DFT results

non-crystalline Ga2O3, Ga atom (bonded to 4 O; 2.76 Å from the defect) at an O vacancy with one H 2.1 Å away (charge -1; as H on metal; the missing O was bonded to 3 Ga; the metals nearest to the vacant site are Ga at 1.4 Å, Ga at 1.6 Å, Ga at 2.2 Å, Ga at 3.2 Å and Ga at 3.6 Å) / LAK on r2SCAN geometries (remark: such values missed their lab check; a learned potential made the glass; metals trap two of the electrons; the sign means little, as η is near 1) / quadrupole coupling C_Q of ⁷¹Ga 19.0 MHz
amorphous In-Ga-Zn-O (In:Ga:Zn = 1:4:1), Ga atom (bonded to 5 O at 1.88 to 2.15 Å), sample 7, generated by quenching, no defect introduced / LAK on r2SCAN geometries (remark: such values missed their lab check; a learned potential made the glass; the sign means little, as η is near 1) / quadrupole coupling C_Q of ⁷¹Ga -19.1 MHz
amorphous In-Ga-Zn-O (In:Ga:Zn = 2:3:1), Ga atom (bonded to 4 O; 3.37 Å from the defect) at interstitial H (charge +1; as a hydroxyl; nearest metals Ga at 2.6 Å, Zn at 2.6 Å, In at 2.7 Å, In at 2.7 Å and In at 2.7 Å) / r2SCAN (remark: such values missed their lab check; a learned potential made the glass; the structure isn't a minimum in HSE06; includes a lasting rearrangement of the glass) / quadrupole coupling C_Q of ⁷¹Ga -8.2 MHz / field-gradient asymmetry η 0.88
amorphous In-Ga-Zn-O (In:Ga:Zn = 1:3:6), Ga atom (bonded to 4 O at 1.82 to 1.95 Å), sample 8, generated by quenching, no defect introduced / r2SCAN with semicore states (remark: such values missed their lab check; a learned potential made the glass) / quadrupole coupling C_Q of ⁷¹Ga 21.6 MHz